Computed values

We ran B3LYP-D4/C-PCM on the first transition state in the aqueous cleavage of the Si-Si bond of SiH2F-SiH3 (a cluster model of silicon) by HF with H3O⁺ (3 further explicit waters, etchant at 1 mol/L, its parts already together, associative path; at this point: Si-F forms and H transfer) and found that its Si-Si distance (bond to the leaving group) is 2.345 Å, its magnitude of the imaginary frequency is 167 cm-1, its Si-F distance (forming bond) is 2.152 Å and its angle between the forming bond and the bond to the leaving group is 82 degrees.
When the recoil ejection of SiF3 from the surface of reconstructed amorphous SiO2 with OH, plus 5.5 HF per nm² (single trajectory, recoil energy 23.74 eV, whole SiF3 group kicked along the outward surface normal, 2 Si–O bonds to the surface, group's Si atom 1.77 Å below the topmost atom, 1.45 nm² cell, 0 K) is calculated with r2SCAN molecular dynamics (remark: a learned potential made the glass), the largest displacement in the slab (as the SiF3 comes clear) is 2.25 Å.
We ran harmonic transition-state theory on rev-vdW-DF2 on the reaction Rh(CH2CHCH2)(CO)2* → Rh(CH2CCH2)(CO)2* + H* on Si-terminated MnP-type RhSi(011) (axes b < a < c) precovered with 3.8 N(CH3)2 per nm² (surface cell area 1.58 nm²) (remark: this method missed its lab check on clean surfaces' barriers; the barrier may be too low, as DFT didn't follow the whole path; may be too fast, as any rise to the separated fragments isn't counted) and found that its log10 of the forward rate constant in s⁻¹ (200 °C) is -3.3, its log10 of the forward rate constant in s⁻¹ (300 °C) is -0.3, its log10 of the forward rate constant in s⁻¹ (400 °C) is 1.8 and its log10 of the reaction probability per collision from the gas (300 °C, if the layer doesn't block it) is -2.8.
When the band of the bend of CH bonded to two C and Ru (the 2nd highest in wavenumber of 6 such; one mode per cell) at the reacting site after the step RuCp2 → C10H9Ru* + H* (RuCp2 dissociates at a C-H bond of a ring) on adsorbate-free Ru(0001) (cell area 1.0 nm²) is calculated with r2SCAN+rVV10 (remark: not checked against measurements; the product may have lower forms), the infrared intensity (per cell, field normal to the surface) is 0.0 km/mol.
We ran BEEF-vdW on rescaled rev-vdW-DF2 geometries on inward diffusion of O at the N-terminated ε-TaN(10-11) surface (the most weakly bound atom of an adsorbed layer of 9.5 O atoms/nm² (8 per cell), with the others left on the surface, from its most stable site up to 2.15 Å deep to that 2.15 to 4.3 Å deep) (remark: not checked against measurements; the layer reconstructs the surface, and other reconstructions may be lower; a whole plane shifted sideways, so it may depend on the slab's size; the saddle leads to a state with a displaced host atom) and found that its overall barrier (without zero-point energy) is 2.23 eV.
When a Ga atom (bonded to 4 O; 3.95 Å from the defect) at an O vacancy (charge +2; the missing O was bonded to 4 Ga; nearest metals Ga at 2.1 Å, Ga at 2.2 Å, Ga at 2.3 Å, Ga at 2.5 Å and Ga at 3.4 Å) in Ga2O3 in the amorphous state is calculated with LAK on r2SCAN geometries (remark: such values missed their lab check; a learned potential made the glass), the quadrupole coupling C_Q of ⁷¹Ga is 8.7 MHz.
When Al(N(CH3)2)(Cp)* → Al(N(CH3)2)* + (Cp)* at the Al-terminated NiAl(100) surface is calculated with r2SCAN+rVV10//rev-vdW-DF2 (remark: this method puts whole depositions too far uphill; an adsorbate's ring lies on the surface, and has nearly left its metal), the reaction energy (each species adsorbed separately) is -0.43 eV.
We ran r²SCAN on the (N_O–Y_Zr) defect complex in HZO (Pc) (atomically ordered alloy, global-minimum geometry for each charge state q) (remark: not checked against measurements) and found that its lowest principal value of the elastic dipole (positive if it expands the crystal) (charge 0) is 3.8 eV, its middle principal value of the elastic dipole (positive if it expands the crystal) (charge 0) is 15.9 eV and its highest principal value of the elastic dipole (positive if it expands the crystal) (charge 0) is 21.7 eV.
When Al-doped Pbcn HfO2 (12.5 cat.% Al) with compensating O vacancies on 3.12% of O sites (on a (001) polar-phase template at -2% epitaxial strain, in its own energetically favored orientation, one Hf28Al4O62 quasirandom configuration) is calculated with r²SCAN (remark: not checked against measurements; a more distorted form of the stress-free polar phase is lower), the energy relative to the polar Pca21 film is -54.5 meV per formula unit.
We ran PBEsol ΔSCF on r2SCAN+rVV10 geometries on a C atom (bonded to 2 H, C and I) of intact adsorbed EtI on adsorbate-free Co(0001) (surface concentration Γ = 1.19 nm⁻²) (remark: not checked against measurements; at best metastable, as a reacted form is lower) and found that its core-level C 1s binding-energy shift (relative to C bonded to 2 H, C and I in gaseous EtI, after adding the adsorbate-free surface's work function) is -2.38 eV.
We ran r²SCAN on the V_N–P complex in titanium nitride (Fm-3m) (P neighboring 6 Ti, incl. N vacancy formation, μ_P from PH3 with H2 as product, μ_N from pure N) (remark: not checked against measurements) and found that its solution energy (without zero-point energy) is 4.49 eV and its solution energy (with zero-point energy) is 4.34 eV.
We ran PBEsol on rescaled r2SCAN geometries on a self-supporting film (orientation (0001), thickness 2.94 nm) of ditantalum nitride (P-3m1) (atomic layers: 18, termination: Ta on N (both faces), unrelaxed first interlayer spacing: 1.26 Å, temperature: 300 K, current direction: [11-20]) (remark: not checked against measurements) and found that its ballistic conductance per width is 21.5 G₀/nm, its ballistic conductance per cross-sectional area is 0.569 ×10¹⁵ S/m², its ratio to the bulk's ballistic conductance per area is 0.822 and its ratio to the bulk's conductivity (at the same constant relaxation time) is 0.615.
We ran ωB97X-D3(BJ) on the post-reaction complex of the gas-phase protolysis MoH3Cl2 + H2 → MoH4Cl + HCl (multiplicity: doublet) and found that its H-Cl distance (bond that the reaction forms) is 1.28 Å and its H-Cl Mayer bond order (bond that the reaction forms) is 0.95.
When a Ga atom (bonded to 5 O and 1 H; to 5 O without the defect; 1.90 Å from the defect) at an O vacancy with one H 2.2 Å away (charge -1; as H on metal; the missing O was bonded to 1 In, 1 Ga and 1 Zn; the metals nearest to the vacant site are In at 1.6 Å, Ga at 1.7 Å, Zn at 2.5 Å, Zn at 2.7 Å and Ga at 3.7 Å) in InGaZnO4 in the amorphous state is calculated with LAK on r2SCAN geometries (remark: such values missed their lab check; a learned potential made the glass; metals trap two of the electrons, and in HSE06 such forms are almost never as stable as charge +1), the quadrupole coupling C_Q of ⁷¹Ga is -11.9 MHz.
We ran HSE06 on a Si atom (bonded to 1 O at 1.64 Å and 2 Si at 2.32 Å; 0.0 Å from the defect's centre; 0.6 Å into the Si from the Si/SiO2 interface at the channel's upper face) at a Si dangling bond (backed by two Si and one O) (charge 0; spin moment 1 μB; 0.6 Å into the Si from the Si/SiO2 interface at the channel's upper face) in a stack of Al2O3 on SiO2/Si(001) (remark: one small model of the interface) and found that its intrinsic-atomic-orbital (IAO) charge of Si (ground state) is 0.53 e.
When *HCOOH → *COOH + *H on PF3*-precovered Rh(111), 3.0 PF3* nm⁻² (surface cell area 1.01 nm²) is calculated with r2SCAN+rVV10//rev-vdW-DF2 (remark: not checked against measurements; the slab's lower magnetic state isn't used), the reaction energy (each species adsorbed separately) is -0.73 eV.
We ran HSE06-D3(BJ)//r2SCAN+rVV10 on the reaction Br* + H* → HBr(g) (recombinative desorption) at two neighbouring rebonded atoms at a step's foot (Ge-Br and Ge-H) on H-covered Si(001)-(2×1) with rebonded SB step edges, apart from the reacting sites (4.73 nm² surface cell) (remark: r2SCAN+rVV10 missed its lab check on barriers; a state with two lone dangling bonds may have a lower, spin-polarized form; no saddle was found) and found that its activation barrier is 2.62 eV.
We ran PBE0-D3(BJ)//ωB97X-D3(BJ) on the gas-phase dissociative ionization e⁻ + AsMe2(NHtBu) → AsMe(NHtBu) + CH3⁺ + 2 e⁻ (remark: not checked against measurements) and found that its thermochemical threshold energy at 0 K is 12.52 eV.
When the etch step (*Si)CH3 + *Si-H → *Si-*Si + CH4(g) (CH4 leaving, with a neighbour's H; once the site has reacted with 2 H2) on H-covered 4H-SiC(000-1) with one adatom bound to each topmost C (0.98 nm² surface cell) is calculated with rev-vdW-DF2//r2SCAN+rVV10 (remark: not checked against measurements; may include the relief of strain in an etched pit; on the hexagonally stacked one of this polytype's two terraces; other bonds change too), the reaction energy (to the adsorbed products, before desorption) is -1.08 eV.
When MoF5⁻ formation through loss of neutral NiPr2 in DEA to gaseous MoF5(NiPr2) is calculated with B2GP-PLYP-D3(BJ)//ωB97X-D3(BJ) (remark: not checked against measurements), the thermochemical threshold energy at 0 K is -0.86 eV.
When the gas-phase ligand exchange Ir(Me-amd)(CO)2 + Si2H6 → IrH(CO)2 + CH3NC(CH3)N(CH3)SiH2SiH3 (Me-amd: N,N'-dimethylacetamidinate) is calculated with transition-state theory with Eckart tunneling on PW6B95-D3(BJ)//ωB97X-D3(BJ) (remark: not checked against measurements), the log10 of the rate constant in cm³ molecule⁻¹ s⁻¹ (100 °C, high-pressure limit) is -24.5, the log10 of the rate constant in cm³ molecule⁻¹ s⁻¹ (200 °C, high-pressure limit) is -21.5, the log10 of the rate constant in cm³ molecule⁻¹ s⁻¹ (300 °C, high-pressure limit) is -20.3 and the log10 of the rate constant in cm³ molecule⁻¹ s⁻¹ (400 °C, high-pressure limit) is -19.6.
We ran optB88-vdW//rev-vdW-DF2 on NbF5* → NbF4* + F* on the Si-terminated NbSi2(10-12) surface with 3.3 N(CH3)2/nm² preadsorbed (surface cell area 1.53 nm²) (remark: the same calculation in rev-vdW-DF2 missed its lab check on clean surfaces' barriers; the surface itself rearranges; the search may have missed a lower arrangement of the layer) and found that its energy of the transition state relative to the gas-phase reactant is -1.06 eV and its energy of the transition state less that on the clean surface, both relative to the gas is -0.29 eV.
When an adatom of F on free-standing monolayer 2H-WTe2 is calculated with dielectric-dependent range-separated hybrid r2SCAN (remark: one charge is never the lowest in HSE06 (negative U); such values missed their lab check), the transition level above valence band (+1/0) is 0.59 eV, the transition level below conduction band (+1/0) is 1.31 eV, the transition level relative to the vacuum level (+1/0) is -4.61 eV, the transition level above valence band (0/-1) is 0.70 eV, the transition level below conduction band (0/-1) is 1.21 eV and the transition level relative to the vacuum level (0/-1) is -4.51 eV.
When an O atom (of a hydroxyl; neighbours In at 2.22 Å (which has 5 O), In at 2.23 Å (5 O), In at 2.23 Å (6 O); H at 1.019 Å; 1.02 Å from the defect) at interstitial H (charge +1; as a hydroxyl; nearest metals Ga at 2.4 Å, In at 2.6 Å, In at 2.6 Å, In at 2.7 Å and In at 2.9 Å) in amorphous In-Ga oxide (In:Ga = 1:1) (1 eV broadening, energy scale calibrated to ZnO's measured peak) is calculated with LAK with a full core hole on r2SCAN geometries (remark: such values missed their lab check; a learned potential made the glass), the onset of the O K-edge absorption (where the cross-section reaches 0.25 Mb) is 533.03 eV, the centroid of the O K-edge absorption (over 528 to 548 eV) is 539.63 eV, the peak energy of the O K-edge absorption (1st of 4 peaks) is 534.0 eV, the peak energy of the O K-edge absorption (2nd of 4 peaks) is 538.3 eV, the peak energy of the O K-edge absorption (3rd of 4 peaks) is 540.0 eV and the peak energy of the O K-edge absorption (4th of 4 peaks) is 546.2 eV.
We ran PBEsol on Ta_2 on bare Si(100)-p(2×2) featuring buckled surface dimers, no passivation (lowest-energy structure found, unreacted with the surface) (remark: the same calculation in r2SCAN+rVV10 missed its lab check; may include a change of the surface itself; the intact adatom is only metastable; rests on an intact structure that is metastable against reacting with the surface) and found that its binding energy per atom against isolated adatoms (positive if bound) is -0.36 eV and its energy to detach one atom as an isolated adatom is -0.72 eV.
We ran PBEsol ΔSCF on r2SCAN geometries on the (F_O–Mg_Ti) defect complex in rutile titanium dioxide (P4_2/mnm) (charge -1, atom: O with 2 Ti at 1.85 to 1.89 Å and 1 Mg at 2.04 Å, 2.0 Å from the defect) (remark: such values missed their lab check) and found that its core-level O 1s binding-energy shift (relative to the perfect crystal) is -0.16 eV.
When the reaction Sn-O + NH3 → Sn-NH2 + H-O of one molecule with one Sn-O bond in ZnSnO3 in the amorphous state (3 typical bonds, averaged) is calculated with PBE0-D3(BJ) on r2SCAN+rVV10 geometries (remark: barely checked against measurements; a learned potential made the glass; probably about 0.2 eV too low, to judge by coupled cluster on molecules; the search is unsure in glasses with a metal; at some sites the attacked bond doesn't fully break; a higher saddle may lie on the way; at some sites the energy may include a settling of the glass; at some sites it includes a lasting rearrangement of the glass), the transition-state energy (relative to the free gas and the empty glass) is 2.34 eV.
When the gas-phase dissociation Hf(NMe2)3(SMe)⁻ → Hf(NMe2)2(SMe) + NMe2⁻ is calculated with ωB97M-V//ωB97X-D3(BJ) (remark: not checked against measurements; the ion is at best metastable), the dissociation energy at 0 K is 3.38 eV.
When an ordered monolayer of the phosphonic acid C2H7O3P (R-PO(OH)2 → RPO3H* + H*, R = ethyl, H* on a surface anion) on bare GaN(10-10) (3.04 molecules per nm², 1 per cell) is calculated with rev-vdW-DF2 (remark: protons moved, so the layer isn't quite the equation's product), the mean number of bonds to the surface is 2 per molecule and the mean bond length from the molecule's O to the surface's Ga is 1.85 Å.
We ran LC-ωPBE-D3(BJ)/SMD//B3LYP-D4 on F⁻-mediated splitting of Ti(OH)3-OTi(OH)3 (TiO2 model cluster) at its Ti–O bond under aqueous conditions (2 additional explicit H₂O, etchant at 1 mol L⁻¹, path starting with binding of the new group at the metal center) (remark: this method missed its lab check; includes the metal's uptake of water; the metal may hold too few waters; forms with a further bridge, which can be much lower, were left out) and found that its Gibbs energy of the reactant complex relative to the separated reactants (25 °C) is -5.5 kJ/mol, its Gibbs energy of the first transition state relative to the separated reactants (Ti-F forms, 25 °C) is 12.1 kJ/mol, its Gibbs energy of the intermediate relative to the separated reactants (with the bond whole and a new group other than water on the metal, 25 °C) is -27.1 kJ/mol, its Gibbs energy of the second transition state relative to the separated reactants (Ti-O breaks, 25 °C) is 13.8 kJ/mol and its Gibbs energy of the product complex relative to the separated reactants (25 °C) is 2.8 kJ/mol.
When InAs (F-43m) with Hg on 3.12% of the In sites (5.6×10²⁰ cm⁻³) (periodic array of neutral dopants, at the undoped r2SCAN+rVV10 lattice, no spin-orbit coupling) is calculated with r²SCAN (remark: not checked against measurements), the Fermi level below the valence band edge (undoped host with as many holes in rigid bands) is 0.182 eV and the density of states at the Fermi level (undoped host with as many holes in rigid bands) is 4.7e+21 per eV per cm³.
When the Tc_Ge defect in tetragonal germanium dioxide (charge -1, spin 1, about D2h symmetry, nucleus: O with 3 Ge at 1.85 to 1.93 Å, 3.47 Å from the atom with the most spin, mean of 4 alike) is calculated with HSE06, the isotropic ¹⁷O hyperfine coupling a is -0.72 MHz, the axial ¹⁷O hyperfine coupling b (A∥ = a + 2b) is -0.27 MHz, the quadrupole coupling eQVzz/h of ¹⁷O is 7.96 MHz, the field-gradient asymmetry η is 0.02 and the net spin on the atom (in its Voronoi cell) is 0.000 electrons.